When a freestanding (111)-oriented ZrO2 thin film 5 cation layers thick, cut from the ferroelectric orthorhombic Pca2_1 phase (c as the polar axis, biaxial strain of -1.5%, no adsorbates) is calculated with r2SCAN+rVV10 (remark: not checked against measurements), the mean bond distance from O to its 2 nearest-neighbor cations at the surface the polarization points away from is 2.00 Å, the mean atoms-in-molecules (AIM) charge per O atom bonded to 2 cations at the negative (P−) polar face is -1.26 e, the mean bond distance from O to its 3 nearest-neighbor cations at the surface the polarization points away from is 2.14 Å, the mean atoms-in-molecules (AIM) charge per O atom bonded to 3 cations at the negative (P−) polar face is -1.34 e, the mean bond distance from O to its 4 nearest-neighbor cations at the surface the polarization points away from is 2.20 Å and the mean atoms-in-molecules (AIM) charge per O atom bonded to 4 cations at the negative (P−) polar face is -1.34 e.
We ran r2SCAN+rVV10 on SF6 on bare TiN(111) (Ti termination) (non-dissociative adsorption, θ = 1.08 nm⁻²) (remark: this method missed its lab check; the slab's magnetism is unchecked; the slab's magnetism is probably much exaggerated; at best metastable, as a reacted form is lower in r2SCAN+rVV10) and found that its energy of adsorption, negative when adsorption is favorable is -0.22 eV.
When the V_Ga-B_Ga associate in wurtzite gallium nitride [P63mc] (charge -1, spin 1, about C1 symmetry, nucleus: Ga with 4 N at 1.93 to 2.00 Å, 2.0 Å from the atom with the most spin) is calculated with PBEsol on HSE06 geometries (remark: the isotropic part lacks core polarization), the ⁶⁹Ga isotropic hyperfine coupling is -40.4 MHz and the ⁶⁹Ga anisotropic hyperfine parameter b (A∥ = a + 2b) is 1.45 MHz.
We ran r2SCAN+rVV10 on the etch step *In + *PH + HCl(g) + H2O(g) → *In-Cl + *PH-H + H2O(g) (HCl splitting its H-Cl bond over In and PH, with H2O as the proton's relay) on InP(100)-(2×2), ending in P dimers with one H each (1.39 nm² cell) (remark: not checked against measurements) and found that its coadsorption energy of the two molecules before reaction (negative = bound) is -0.94 eV, its reaction energy from the separated reactants to the separated products is -1.05 eV, its final-state energy before desorption, relative to the separated reactants is -1.23 eV and its energy to desorb the gaseous product is 0.18 eV.
We ran HSE06 on r2SCAN geometries on an O atom (bonded to 1 Ga and 2 Zn at 1.80 to 2.11 Å) in amorphous InGaZnO4 of low density (4.75 g/cm³) (defect-free, quenched sample 8) (remark: such values missed their lab check; a learned potential made the glass) and found that its ¹⁷O quadrupole coupling C_Q (eQV_zz/h) is 4.73 MHz.
We ran DD-RSH-CAM on the Ru_Sn defect in alpha-tin monoxide [P4/nmm] (remark: this method missed its lab check) and found that its only stable charge state q is 0.00 e.
When the P42/mnm phase of SnO2 containing 1.7×10²¹ tantalum atoms per cm³ in place of 6.25% of its tin atoms (periodically repeated neutral dopants, lattice constants fixed at the undoped r2SCAN values, no SOC) is calculated with HSE06 on r2SCAN geometries (remark: this method missed its lab check), the optical effective mass along the c axis (undoped host, rigid bands, same electron concentration) is 0.376 mₑ and the optical mass tensor component normal to c for undoped host bands rigidly filled to the same electron density is 0.463 mₑ.
When cation-codoped polar orthorhombic ZrO2 containing Mg (3.12% of cation sites) and Mo (3.12% of cation sites) (stress-free, Zr30MgMoO64 SQS supercell, one configuration) is calculated with r2SCAN+rVV10 (remark: not checked against measurements), the ⟨ε_∞⟩ is 5.14.
When an O atom (bonded to 3 In; 3.74 Å from the defect) at interstitial H (charge -1; as a hydroxyl; nearest metals In at 2.4 Å, In at 2.5 Å, In at 2.6 Å, In at 2.8 Å and In at 3.1 Å) in amorphous In2O3 is calculated with LAK on r2SCAN geometries (remark: such values missed their lab check; a learned potential made the glass; the structure isn't a minimum in HSE06; metals trap two of the electrons, and in HSE06 such forms are almost never as stable as charge +1; includes a lasting rearrangement of the glass), the ¹⁷O quadrupole coupling C_Q (eQV_zz/h) is 3.52 MHz.
We ran r2SCAN + Landauer transport on the asymmetric 90° grain boundary (1 0 0)/(0 1 0) in δ-Ni2Si (remark: this method missed its lab check on pure metals' clean boundaries; a form of nearly equal energy has another resistance; may not be converged) and found that its resistance-area product is 2.31 fΩ m², its R̄ (incident from (1 0 0) grain) is 61.2 %, its R̄ (incident from (0 1 0) grain) is 59.6 % and its G/A (Landauer) is 0.2609 ×10¹⁵ S/m².
We ran HSE06 hybrid DFT on tetragonal (P42/nmc) Hf0.5Zr0.5O2 with Er on 12.5% of the cation sites and compensating vacancies on 3.12% of the O sites (stress-free, one quasi-random Hf14Zr14Er4O62 cell) (remark: not checked against measurements; the tetragonal cell is distorted, and is tetragonal only on average; 4f levels left out) and found that its calculated band gap (counting any defect levels) is 5.69 eV.
We ran ωB97M-V/SMD//B3LYP-D4 on the aqueous cleavage of the Si-O bond of SiF3-OAs(OH)2 (a cluster model of arsenic-doped oxide) by H3PO4 (3 further explicit waters, etchant at 1 mol/L, associative path) (remark: this method missed its lab check) and found that its ΔG‡ component at 25 °C from the electronic energy in vacuum is -2.4 kJ/mol, its solvation contribution to the Gibbs free energy of activation (implicit solvent, 25 °C) is -30.1 kJ/mol, its ΔZPE term of the free-energy barrier ΔG‡ at 25 °C is 12.5 kJ/mol, its thermal contribution to the activation enthalpy (excluding zero-point energy) at 25 °C is -6.6 kJ/mol and its activation entropy term −TΔS‡ at 25 °C is 71.8 kJ/mol.
We ran RPBE-D3//r2SCAN+rVV10 on acetic acid adsorbed on Si0.5Ge0.5(100), with OH on each dimer's Si and H on its Ge, on alternate sides of the row (non-dissociative adsorption, θ = 0.82 nm⁻²) (remark: not checked against measurements; one random arrangement of the alloy; at best metastable, as a reacted form is lower in r2SCAN+rVV10) and found that its energy of adsorption, negative when adsorption is favorable is -0.77 eV.
When tetragonal Pt2CuIn [P4/mmm] is calculated with r2SCAN + Boltzmann transport with electron-phonon scattering (remark: this method missed its lab check), the electron-phonon resistivity at 295 K along [100] is 8.87 micro-ohm cm, the phonon-limited electrical resistivity along c at 295 K is 5.23 micro-ohm cm, the phonon-limited electrical resistivity at 295 K from the direction-averaged conductivity is 7.20 micro-ohm cm and the EMFP at 295 K (ρλ product / phonon-limited resistivity) is 21.0 nm.
When a Hf atom (bonded to 4 N) of gaseous tetrakis(dimethylamido)hafnium (Hf(NMe2)4) (isolated molecule) is calculated with RPBE ΔSCF on r2SCAN+rVV10 geometries (remark: its lab check passed, but lacked some of these elements; less sure for a transition metal in a compound), the Hf 4f7/2 XPS peak shift in binding energy, referenced to Hf with 4 bonded Cl neighbours in HfCl4 vapour is -3.91 eV.
When an isolated neutral N–Cu atom pair (lowest state found, head-on (180° c.m. scattering), c.m. energies) is calculated with scalar-relativistic r2SCAN (remark: not checked against measurements), the distance of closest approach at 1 eV is 1.336 Å, the distance of closest approach at 3 eV is 1.269 Å, the distance of closest approach at 10 eV is 1.133 Å, the distance of closest approach at 30 eV is 0.953 Å, the distance of closest approach at 100 eV is 0.726 Å and the distance of closest approach at 300 eV is 0.543 Å.
We ran ωB97M-V//ωB97X-D3(BJ) on gaseous HfCpF (name: (cyclopentadienyl)fluorohafnium) (remark: spin-contaminated) and found that its singlet–triplet electronic energy gap (E_T − E_S) is 0.28 eV.
We ran rev-vdW-DF2 on r2SCAN+rVV10 geometries on one triplet O2 molecule in amorphous SiOC (9 at.% C, no H, modeled as Si42C10O64) (lowest-energy site in one cell, centered 3.08 Å from the nearest atom of the pristine glass, shortest O–O contact 3.02 Å) (remark: not checked against measurements; the glass is a bond-switching model; the search can miss sites where the gas takes an electron or reacts) and found that its energy of solution from the gas phase (negative if energetically favourable) is -0.25 eV.
When the Ti_Al defect in tetragonal Ru2Al3 [I4/mmm] (aluminum site at Wyckoff position 4e) is calculated with r2SCAN meta-GGA (remark: not checked against measurements), the formation energy above that of the most favorable Ti site, at the Ru-rich extreme where the formation energy of a native defect falls to zero is 0.23 eV, the formation energy above that of the most favorable Ti site, at the Al-rich extreme where the formation energy of a native defect falls to zero is 0.23 eV and the ΔE_f relative to the most stable Ti site (midpoint chemical potentials) is 0.23 eV.
When TaCl5 adsorbed on a full inhibitor layer of butanethiol (bound by BuSH → C4H9S* + ½ H2; 6.1 per nm²), less one molecule per cell, on bare Cu(111) (1.48 nm² cell, gas at 10 Pa) is calculated with transition-state theory on rev-vdW-DF2//r2SCAN+rVV10 (remark: not checked against measurements; with estimated vibrations), the log10 of the equilibrium fractional coverage by the intact molecule at 400 °C, ignoring reactions is -8.9.
When a Ti atom (in C6H18N3Ti; bonded to 3 N, and to N of the surface) of the adsorbed product of the step N-H* + Ti(NMe2)4 → N-Ti(NMe2)3* + HNMe2 on β-Si3N4(0001) surface with 6.0 NH2 and 6.0 NH groups per nm² (surface coverage 0.67 nm⁻²) is calculated with HSE06 ΔSCF on r2SCAN+rVV10 geometries (remark: its lab check passed, but had no case like this; its calibration, in a metal, may not carry over; the product may have lower forms; less sure, as electrons probably drifted into a level that the hole pulls down; less sure for a transition metal in a compound), the BE(Ti 2p3/2) relative to E_vac of the surface prior to adsorption (single-line experimental calibration) is 460.01 eV.
When high-Σ asymmetric grain boundary in fcc Ir (Σ75, 52.2°, planes (3 -4 0)/(2 -11 10)) with interstitial O (site at rank 2 of 132 in descending stability according to a machine-learned interatomic potential, solute atoms per area 0.9 nm⁻²) is calculated with DFT (PBEsol) (remark: not checked against measurements), the segregation energy, E_seg = E(segregated) − E(most stable site in bulk Ir) is -2.18 eV.
When the reaction Ru(tmm)(CO)3 → Ru(tmm)(CO)2* + CO (Ru(tmm)(CO)3 = tricarbonyl(trimethylenemethane)ruthenium) at a full inhibitor layer of acetic acid (bound by AcOH + OH* → C2H3O2* + H2O; 4.1 per nm²) on amorphous TiO2 with 4.1 OH per nm² (1.46 nm² cell, gas at 10 Pa) is calculated with transition-state theory on ωB97M-V//r2SCAN+rVV10 (remark: not checked against measurements; an unconfirmed saddle; its electronic state is in doubt; one patch of a glass that a learned potential made; with estimated vibrations), the log10(net TOF / s⁻¹) at 150 °C, without competing reactions is -12.2, the log10(net TOF / s⁻¹) at 250 °C, without competing reactions is -10.0 and the log10(net TOF / s⁻¹) at 350 °C, without competing reactions is -8.5.
When the reaction [C8H11O2Si]* + Mo(CO)6 → [C8H11O2Si]Mo(CO)5* + CO at a full inhibitor layer of trimethoxy(phenyl)silane (bound by SiPh(OMe)3 + H* → SiC8H11O2* + CH4O; 2.1 per nm²) on amorphous SiO2 with 4.1 OH per nm² (1.45 nm² cell, gas at 10 Pa) is calculated with transition-state theory on HSE06-D3(BJ)//r2SCAN+rVV10 (remark: not checked against measurements; one patch of a glass that a learned potential made; the slab has a lower form; with estimated vibrations), the Arrhenius activation energy at 250 °C, relative to the adsorbed state is 1.31 eV, the log k (base 10, k in s⁻¹) for the surface reaction from the adsorbed state at 250 °C is 0.5, the log10 of the reverse rate constant in s⁻¹ at 250 °C is 8.4, the E_a for desorption of the gaseous product (Arrhenius, 250 °C) is 0.14 eV, the log10[k_des(product) (s⁻¹)] at 250 °C is 12.2 and the base-10 logarithm of the reactive sticking coefficient, 250 °C is -10.4.